First-principles data

| formula | case | method | remark | result |
|---|---|---|---|---|
| OH-covered SiO2 (0001) surface (α-quartz model) with 9.7 silanediol-type hydroxyls per nm², counted as OH | etch step (*O)2SiF2 + HCOOH(g) → (*O)SiF2(OCHO) + *OH (HCOOH breaking the Si-O back bond), 1.44 nm² surface cell | transition-state theory on HSE06-D3(BJ)//r²SCAN+rVV10 | r2SCAN+rVV10 missed its lab check on barriers | log10 of the rate of crossing the barrier in s⁻¹ (from the gas at 1 Torr, per free site, 25 °C) -21.6; log10 of the rate of crossing the barrier in s⁻¹ (from the gas at 1 Torr, per free site, 250 °C) -12.6; log10 of the rate of crossing the barrier in s⁻¹ (from the gas at 1 Torr, per free site, 600 °C) -7.7; log10 of the rate constant of crossing the barrier in s⁻¹ (from the adsorbed state, 25 °C) -20.9; log10 of the rate constant of crossing the barrier in s⁻¹ (from the adsorbed state, 250 °C) -7.1; log10 of the rate constant of crossing the barrier in s⁻¹ (from the adsorbed state, 600 °C) 0.2 |
| Si(100)-(2×1), with one H on each dimer atom | etch step (*Si)2(*SiH)SnH + HCl(g) → (*Si)2SnHCl + *SiH2 (HCl breaking the Sn-Si dimer bond; Sn in place of the reacting Si atom), 1.18 nm² cell | transition-state theory on HSE06-D3(BJ)//r²SCAN+rVV10 with a ωB97M-V cluster correction | r2SCAN+rVV10 missed its lab check on barriers | log10 of the rate of crossing the barrier in s⁻¹ (from the gas at 1 Torr, per free site, 25 °C) -18.3; log10 of the rate of crossing the barrier in s⁻¹ (from the gas at 1 Torr, per free site, 250 °C) -9.0; log10 of the rate of crossing the barrier in s⁻¹ (from the gas at 1 Torr, per free site, 600 °C) -3.9; log10 of the rate constant of crossing the barrier in s⁻¹ (from the adsorbed state, 25 °C) -11.8 |